First-principles data

Q: What does r2SCAN+rVV10 give for atomic Cl adsorbed on bare Ge(111), with adatoms and rest atoms (2×2) (coverage 0.60 per nm²) (remark: the gap nearly closes, so it's sensitive to the cell and method)?
A: The Bader net charge on the adsorbed molecule or its fragments is -0.58 e, the change in vacuum level on adsorption is 0.14 eV and the adsorbate magnetic moment, Hirshfeld spin analysis, magnitude is 0.00 μB.

Q: What does HSE06 on r2SCAN geometries give for an O atom (bonded to 4 In at 2.12 to 2.37 Å) in amorphous 3:1:1 indium-gallium-zinc oxide (defect-free, quenched sample 1) (remark: such values missed their lab check; a learned potential made the glass)?
A: The nuclear quadrupole coupling constant C_Q of ¹⁷O is -2.85 MHz.

Q: What does r2SCAN on r2SCAN+rVV10 geometries give for the reaction Si-N + NH3 → Si-NH2 + H-N of one molecule with one Si-N bond in hydrogenated amorphous silicon nitride (SiN:H) with 20% H (modelled as Si44N62H26) (at one 1.72 Å bond picked as typical, with the attacked Si bonded to 4 N, and the leaving N to 3 Si at angles of 123° and 147° to the bond) (remark: barely checked against measurements; the glass is a bond-switching model; other bonds change too; probably about 0.2 eV too low, to judge by coupled cluster on molecules; the attacked bond doesn't fully break)?
A: The barrier height ΔE‡ relative to the infinitely separated molecule and glass is 4.13 eV and the activation barrier ΔE‡ referenced to the molecule's most stable precursor state at the bond is 4.10 eV.

Task: estimate the r2SCAN-D4//PBE0-D3(BJ) result for the gas-phase reaction Si(OMe)4 → Si(OMe)3 + OMe (remark: not checked against measurements).
Answer: DH_298 (bond dissociation enthalpy) 480.6 kJ/mol

Q: What does r2SCAN+rVV10 give for the etch step *In + *OH + HCl(g) + H2O(g) → *In-Cl + H2O(g) + H2O(g) (HCl turning OH into H2O, with H2O as the proton's relay, with its Cl going to In) on amorphous InGaZnO4 surface bearing 6.9 OH per square nanometre (1.16 nm² cell) (remark: not checked against measurements; one patch of a glass that a learned potential made; the surface is metastable, as it has a lower form)?
A: The E_ads of both molecules together before reaction (negative if bound) is -1.03 eV, the reaction energy from the separated reactants to the separated products is -1.05 eV, the reaction energy before product desorption, relative to the separated reactants is -2.17 eV and the co-desorption energy of the two gaseous products is 1.12 eV.

Task: estimate the r2SCAN-D4//PBE0-D3(BJ) result for the gas-phase reaction Ga(NMe2)2(OH) → Ga(NMe2)2 + OH (remark: not checked against measurements).
Answer: DH_298 (bond dissociation enthalpy) 414.2 kJ/mol

Q: What does r2SCAN give for substitutional P on the O site in anatase titanium(IV) oxide (I41/amd)?
A: The nearest-neighbour distance d_NN of P (neighbour: O), charge +7 is 1.58 Å, the off-center displacement of P (charge state +7) is 1.89 Å, the nearest-neighbour distance d_NN of P (neighbour: O), charge +5 is 1.55 Å, the off-center displacement of P (charge state +5) is 1.44 Å, the nearest-neighbour distance d_NN of P (neighbour: Ti), charge -1 is 2.25 Å and the off-center displacement of P (charge state -1) is 0.79 Å.

Task: estimate the one-shot HSE06 on r2SCAN+rVV10 orbitals and geometries result for a polar o-phase (Pca21) Hf0.5Zr0.5O2 (111) film with 5 layers of metal ions and vacuum on both sides (polar axis c, Hf and Zr in alternate planes, at +1.5% biaxial strain, with 1 × (OH⁻ added on the positive face and H⁺ added on the negative face) per 47 Å² cell) (remark: not checked against measurements).
Answer: γ_surf (mean of both faces, relative to the equally strained crystal and free H2O at 0 K) 1.0 J/m2, energy relative to the bulk monoclinic (P21/c) phase without strain and free H2O at 0 K 384.4 meV per cation, energy of the equally strained parent crystal relative to the unstrained bulk monoclinic (P21/c) phase 82.1 meV per cation and H2O adsorption energy per pair of charges placed on the faces, relative to the clean slab (negative if exothermic) -1.707 eV